Simulation summary

AlGaAs₂(001) contacted by NiGa by r2SCAN -> interfacial energy γ 1.01 J m⁻²
nickel(111) on a palladium silicide (101̄1) (Fe2P structure) substrate by r2SCAN+rVV10 (remark: this method failed its lab check) -> reversible work per unit area to separate the interface into two free surfaces 3.14 J m⁻², work of adhesion (capped at twice the metal surface energy) 3.14 J m⁻², θ_c 74 deg
titanium(101̄0) (P6₃/mmc) with a tellurium dioxide (101) (P4₁2₁2) overlayer, which rearranged by r2SCAN+rVV10 (remark: an idealized interface; this method failed its lab check) -> frozen-ion A/C of the interface -3.2 m²/F, excess equivalent oxide thickness Δt_eq at fixed ionic positions -1.1 Å
barium tritelluride (001) (P4̄2₁m) with a magnesium oxide (100) (Fm3̄m) overlayer by r2SCAN+rVV10 -> work per unit area to separate the interface into two free surfaces 0.24 J m⁻², shortest nearest-neighbour distance across the interface 3.03 Å, interface dipole potential -0.56 eV
HfSi2 on N-terminated diamond(001) by r2SCAN -> interfacial energy γ 1.70 J m⁻²
amorphous Zr0.8Sm0.2O1.38N0.35 on 4H-SiC by r2SCAN with hybrid band edges (remark: a learned potential made the glass; 4f levels left out) -> hole injection barrier 1.225 eV
tungsten disulfide (0001) (P6₃/mmc) with a PtSb(101̄0) (P6₃/mmc) overlayer by r2SCAN+rVV10 -> shortest nearest-neighbour distance across the interface 3.33 Å, interface dipole potential -0.04 eV
β-Ga₂O₃(100) contacted by PdCoO₂ by r2SCAN -> interfacial energy γ 0.47 J m⁻²
beryllium oxide (101̄0) (P6₃mc) with a CoGa(110) (Pm3̄m) overlayer by r2SCAN+rVV10 -> shortest nearest-neighbour distance across the interface 2.22 Å, interface dipole potential 0.99 eV
calcium cyanamide (112̄0) (R3̄m) on gadolinium vanadate (100) (I4₁/amd) by r2SCAN+rVV10 with HSE06 band edges (remark: 4f levels left out) -> barrier height for holes going from CaCN₂ to GdVO₄ 2.54 eV, barrier height for electrons going from GdVO₄ to CaCN₂ 2.93 eV
NbSi₃/a-HfO₂ interface by r2SCAN with HSE06 band edges (remark: a learned potential made the glass; doubtful) -> Schottky barrier Φ_p 4.183 eV
SiH on HfNBr by HSE06 with r2SCAN's spin-orbit shift -> theoretical band gap of HfNBr 2.972 eV, theoretical band gap of SiH 2.907 eV
Ta2Si on Si(001), with segregated Li by r2SCAN with HSE06 band edges (remark: this method failed its lab check) -> Schottky barrier Φ_n 0.31 eV, Schottky barrier Φ_p 0.81 eV
silicon(110) contacted by TaNi₂ by r2SCAN -> interfacial energy γ -0.17 J m⁻²
silicon(110) contacted by Zr₅Si₃, with interfacial N by r2SCAN with HSE06 band edges (remark: this method failed its lab check) -> Schottky barrier Φ_n 0.27 eV, Schottky barrier Φ_p 0.85 eV
P6/mmm TaB2(0001) on Fddd RuGa2(001) by r2SCAN+rVV10 -> shortest nearest-neighbour distance across the interface 2.54 Å, interface dipole potential 0.57 eV
Al substituting for Si at the ZrSi₂(010)/Si(001) interface, 1.69 × 10¹⁴ atoms per square centimeter by r2SCAN (remark: an idealized interface; this method failed its lab check) -> Schottky barrier height for electrons 0.29 eV, Schottky barrier height to p-type material, φ_Bp 0.49 eV
largely disordered Ti₃Ba/a-HfO₂ interface, interfacial oxygen 7 nm⁻² by r2SCAN (remark: a learned potential made the glass) -> work function Φ of the detached electrode 2.587 eV
BaCu₄S₃(010) (Cmcm) with a molybdenum diphosphide (010) (Cmc2₁) overlayer by r2SCAN+rVV10 -> shortest nearest-neighbour distance across the interface 3.19 Å, interface dipole potential 2.12 eV
zinc aluminum telluride (100) (I4̄) on Ba₂ZnN₂(001) (I4/mmm) by r2SCAN+rVV10 with HSE06 band edges -> barrier height for holes going from ZnAl₂Te₄ to Ba₂ZnN₂ -1.19 eV, barrier height for electrons going from Ba₂ZnN₂ to ZnAl₂Te₄ -0.18 eV
CuZn(110) on YPO4(100) (zircon structure) by r2SCAN+rVV10 -> equilibrium interfacial distance d_0 2.12 Å
SiGe(110) contacted by Mo₃S₄ by r2SCAN -> interfacial energy γ 0.66 J m⁻²
P63/mmc BN(0001) on Fm-3m Al(111) by r2SCAN+rVV10 (remark: this method missed its lab check) -> out-of-plane high-frequency dielectric constant of the film 2.74
P21/c Mg3P2O8(011) on P4mm BaTiO3(210) by r2SCAN+rVV10 with HSE06 band edges -> barrier height for holes going from Mg₃P₂O₈ to BaTiO₃ -2.48 eV, barrier height for electrons going from BaTiO₃ to Mg₃P₂O₈ 1.48 eV